First-principles data

Pb2Se3 [C2/c] | BLYP | calculated band gap: 0.4 eV
MgSc2Co [P4/mmm] | PET-OMat-S (machine-learned potential) | E_form: -0.2 eV per atom
Hf2Ni3Cu3 [R32] | LDA (VWN) | D(E) averaged from about 0.2 eV below to about 0.2 eV above EF: 0.445 states/eV per atom
CoCuIn [I4mm] | WC | lowest optical phonon frequency at Γ (imaginary shown as negative): 154.9 cm^-1